DFT results

We ran DFT-r2SCAN on La₂RuAu (P4/mmm, tetragonal) and found that its lightness (L*) is 79, its CIELAB a* is -3, its b* coordinate in CIELAB colour space is 2 and its colour coordinate C* (CIELAB) is 4. We ran DFT-r2SCAN on LaYMgZn (P4mm, tetragonal) and found that its lightness (L*) is 81, its CIELAB a* is 2, its b* coordinate in CIELAB colour space is 1 and its colour coordinate C* (CIELAB) is 2. We ran DFT-r2SCAN on CaMgAg (P-62m) and found that its lightness (L*) is 90, its CIELAB a* is 3, its b* coordinate in CIELAB colour space is 4 and its colour coordinate C* (CIELAB) is 5. We ran DFT-r2SCAN on YPtCuSi₂ (P4/nmm, tetragonal) and found that its lightness (L*) is 72, its CIELAB a* is 0.00, its b* coordinate in CIELAB colour space is 2 and its colour coordinate C* (CIELAB) is 2. When Y₄CuS₃ (Cmmm, orthorhombic) is calculated with DFT-r2SCAN, the lightness (L*) is 72, the CIELAB a* is -1, the b* coordinate in CIELAB colour space is 16 and the colour coordinate C* (CIELAB) is 16. We ran DFT-r2SCAN on Sr2Cu4GaSi3 (P-4m2) and found that its lightness (L*) is 80, its CIELAB a* is -2, its b* coordinate in CIELAB colour space is 20 and its colour coordinate C* (CIELAB) is 20. When La3Mg3Pt2Cu (P-62m) is calculated with DFT-r2SCAN, the lightness (L*) is 82, the CIELAB a* is -2, the b* coordinate in CIELAB colour space is 14 and the colour coordinate C* (CIELAB) is 14. We ran DFT-r2SCAN on Nb2NiAu (P4/mmm) and found that its lightness (L*) is 80, its CIELAB a* is 3, its b* coordinate in CIELAB colour space is 4 and its colour coordinate C* (CIELAB) is 5. When Mg4InGa (P4/mmm) is calculated with DFT-r2SCAN, the lightness (L*) is 80, the CIELAB a* is -12, the b* coordinate in CIELAB colour space is -12 and the colour coordinate C* (CIELAB) is 17. We ran DFT-r2SCAN on HfNbIn₂ (P4/mmm, tetragonal) and found that its lightness (L*) is 74, its CIELAB a* is 3, its b* coordinate in CIELAB colour space is 4 and its colour coordinate C* (CIELAB) is 5. When La₂AgSn₈ (P4/mmm, tetragonal) is calculated with DFT-r2SCAN, the lightness (L*) is 88, the CIELAB a* is 0.00, the b* coordinate in CIELAB colour space is 5 and the colour coordinate C* (CIELAB) is 5. When Ca2AuZn (P21/m) is calculated with DFT-r2SCAN, the lightness (L*) is 84, the CIELAB a* is 5, the b* coordinate in CIELAB colour space is 11 and the colour coordinate C* (CIELAB) is 12. We ran DFT-r2SCAN on ZrNiZn₂ (F4̄3m, cubic) and found that its lightness (L*) is 72, its CIELAB a* is 7, its b* coordinate in CIELAB colour space is -1 and its colour coordinate C* (CIELAB) is 7. We ran DFT-r2SCAN on NiPd₃Zn₁₂ (P4/mmm, tetragonal) and found that its lightness (L*) is 79, its CIELAB a* is 1, its b* coordinate in CIELAB colour space is 0.00 and its colour coordinate C* (CIELAB) is 1. We ran DFT-r2SCAN on Y₂ScZrO (P4/mmm, tetragonal) and found that its lightness (L*) is 75, its CIELAB a* is 3, its b* coordinate in CIELAB colour space is 3 and its colour coordinate C* (CIELAB) is 4. When CaPtAl3 (Pnma) is calculated with DFT-r2SCAN, the lightness (L*) is 77, the CIELAB a* is 0.00, the b* coordinate in CIELAB colour space is 4 and the colour coordinate C* (CIELAB) is 4.